At the r2SCAN+rVV10 level, SiSe2(010) covered by NbRuSb(100) shows a work of separation (WoS) of 1.68 J m-2, a minimum atom–atom distance between film and substrate of 2.25 Å and an interface dipole (ID) of -0.668 eV.
According to r2SCAN+rVV10, ScPO4(100) covered by Sr2PdO3(101) has a work of separation (WoS) of 0.730 J m-2, a minimum atom–atom distance between film and substrate of 1.93 Å and an interface dipole (ID) of -2.56 eV.
According to r2SCAN+rVV10, GaSb(100) covered by RbF(100) has a work of separation (WoS) of 0.372 J m-2, a minimum atom–atom distance between film and substrate of 2.00 Å and an interface dipole (ID) of -3.08 eV.
At the r2SCAN+rVV10 level, Fm-3m Au(111) on Ibam Ba2ZnBi2(010) (remark: this method failed a lab check: work of separation) shows a work of separation (WoS) of 1.27 J m-2.